the gas-phase reaction Co(iPr-amd)2 → Co(iPr-amd) + iPr-amd (iPr-amd: N,N'-diisopropylacetamidinato) was studied in a collision-limit estimate on ωB97M-V//PBE0-D3(BJ) (remark: not checked against measurements), where its log10 of an upper bound on the high-pressure rate constant in s⁻¹ (200 °C) equals -25.0, its log10 of an upper bound on the high-pressure rate constant in s⁻¹ (300 °C) equals -16.9 and its log10 of an upper bound on the high-pressure rate constant in s⁻¹ (400 °C) equals -11.3.
Within a collision-limit estimate on PBE0-D3(BJ), the gas-phase reaction SnF4(py) → SnF4 + pyridine (py: pyridine) (remark: not checked against measurements) is found to have a log10 of an upper bound on the high-pressure rate constant in s⁻¹ (200 °C) of 4.4, a log10 of an upper bound on the high-pressure rate constant in s⁻¹ (300 °C) of 6.7 and a log10 of an upper bound on the high-pressure rate constant in s⁻¹ (400 °C) of 8.4.
Within a collision-limit estimate on r2SCAN-D4//PBE0-D3(BJ), the gas-phase reaction LiF → Li + F (remark: not checked against measurements) is found to have a log10 of an upper bound on the high-pressure rate constant in s⁻¹ (200 °C) of -46.2, a log10 of an upper bound on the high-pressure rate constant in s⁻¹ (300 °C) of -35.4 and a log10 of an upper bound on the high-pressure rate constant in s⁻¹ (400 °C) of -27.9.
the gas-phase reaction Mg(SiH3)2 → Mg(SiH3) + SiH3 was studied in a collision-limit estimate on r2SCAN-D4//PBE0-D3(BJ) (remark: not checked against measurements), where its log10 of an upper bound on the high-pressure rate constant in s⁻¹ (200 °C) equals -7.6, its log10 of an upper bound on the high-pressure rate constant in s⁻¹ (300 °C) equals -3.2 and its log10 of an upper bound on the high-pressure rate constant in s⁻¹ (400 °C) equals -0.2.
the gas-phase reaction SnCl2(OiPr)2 → SnCl(OiPr)2 + Cl was studied in a collision-limit estimate on r2SCAN-D4//PBE0-D3(BJ) (remark: not checked against measurements), where its log10 of an upper bound on the high-pressure rate constant in s⁻¹ (200 °C) equals -20.8, its log10 of an upper bound on the high-pressure rate constant in s⁻¹ (300 °C) equals -14.0 and its log10 of an upper bound on the high-pressure rate constant in s⁻¹ (400 °C) equals -9.3.
the gas-phase reaction TaF(OH)4 → TaF(OH)3 + OH was studied in a collision-limit estimate on ωB97M(2)//PBE0-D3(BJ) (remark: not checked against measurements), where its log10 of an upper bound on the high-pressure rate constant in s⁻¹ (200 °C) equals -34.1, its log10 of an upper bound on the high-pressure rate constant in s⁻¹ (300 °C) equals -24.7 and its log10 of an upper bound on the high-pressure rate constant in s⁻¹ (400 °C) equals -18.1.
the gas-phase reaction [La(OMe)3]2 → 2 La(OMe)3 was studied in a collision-limit estimate on CCSD(T)//PBE0-D3(BJ) (remark: not checked against measurements), where its log10 of an upper bound on the high-pressure rate constant in s⁻¹ (200 °C) equals -5.2, its log10 of an upper bound on the high-pressure rate constant in s⁻¹ (300 °C) equals -0.9 and its log10 of an upper bound on the high-pressure rate constant in s⁻¹ (400 °C) equals 2.1.
Within a collision-limit estimate on r2SCAN-D4//PBE0-D3(BJ), the gas-phase reaction Mg(EtCp)2 → Mg(EtCp) + EtCp (remark: not checked against measurements) is found to have a log10 of an upper bound on the high-pressure rate constant in s⁻¹ (200 °C) of -14.0, a log10 of an upper bound on the high-pressure rate constant in s⁻¹ (300 °C) of -7.9 and a log10 of an upper bound on the high-pressure rate constant in s⁻¹ (400 °C) of -3.7.
Within a collision-limit estimate on ωB97M-V//PBE0-D3(BJ), the gas-phase reaction Bi(tBu)3 → Bi(tBu)2 + tBu (remark: not checked against measurements) is found to have a log10 of an upper bound on the high-pressure rate constant in s⁻¹ (200 °C) of 2.8, a log10 of an upper bound on the high-pressure rate constant in s⁻¹ (300 °C) of 6.0 and a log10 of an upper bound on the high-pressure rate constant in s⁻¹ (400 °C) of 8.2.
Within a collision-limit estimate on CCSD(T)//PBE0-D3(BJ), the gas-phase reaction ScCl3(OMe2) → ScCl3 + Me2O (remark: not checked against measurements) is found to have a log10 of an upper bound on the high-pressure rate constant in s⁻¹ (200 °C) of 0.2, a log10 of an upper bound on the high-pressure rate constant in s⁻¹ (300 °C) of 3.2 and a log10 of an upper bound on the high-pressure rate constant in s⁻¹ (400 °C) of 5.3.
the gas-phase reaction Sn(NMe2)(OH)3 → Sn(NMe2)(OH)2 + OH was studied in a collision-limit estimate on CCSD(T)//PBE0-D3(BJ) (remark: not checked against measurements; the program warned about an electronic state), where its log10 of an upper bound on the high-pressure rate constant in s⁻¹ (200 °C) equals -27.1, its log10 of an upper bound on the high-pressure rate constant in s⁻¹ (300 °C) equals -19.2 and its log10 of an upper bound on the high-pressure rate constant in s⁻¹ (400 °C) equals -13.7.
the gas-phase reaction ScCl3(thf) → ScCl3 + THF (thf: tetrahydrofuran) was studied in a collision-limit estimate on CCSD(T)//PBE0-D3(BJ) (remark: not checked against measurements), where its log10 of an upper bound on the high-pressure rate constant in s⁻¹ (200 °C) equals -1.2, its log10 of an upper bound on the high-pressure rate constant in s⁻¹ (300 °C) equals 2.2 and its log10 of an upper bound on the high-pressure rate constant in s⁻¹ (400 °C) equals 4.5.